| Crystal | Case | Functional | Remark | Mean length of the stretching bonds [Å] | Cartesian force constant between the bond's two atoms (along the bond) [eV/Å²] | Share of the named motion in the band [%] |
|---|---|---|---|---|---|---|
| α-cristobalite SiO$_{2}$(101) surface with 4.9 single silanol groups per nm² | band of the Si-O stretch of O bonded to Hf and Si (mixed with the Hf-O stretch of O bonded to Hf and Si; motion of the slab's own bonds; one mode per cell) at the reacting site after the step O-HfCl3* + HCOOH → O-HfCl2(O2CH)* + HCl (earlier: HfCl4 binds at O-H and loses Cl as HCl), 1.6 nm² cell | r2SCAN+rVV10 | the product may have lower forms | 1.617 | 24.1 | 54 |